Relaxed structures from a DFT study of the gas-phase ligand exchange PtCl2(CO)2 + SiF4 → PtClF(CO)2 + SiClF3

They can include metastable forms and fragments. Learned potentials proposed many of the starting structures.

A free molecule (2 C, 1 Cl, 1 F, 2 O and 1 Pt atoms, singlet), relaxed in ωB97X-D3(BJ):
7
pbc="F F F"
Pt 0.291 0.141 -0.376
C -1.386 -0.695 -0.263
O -2.397 -1.199 -0.227
C 0.608 0.319 1.507
O 0.829 0.442 2.606
Cl 0.049 -0.004 -2.63
F 2.006 0.996 -0.616
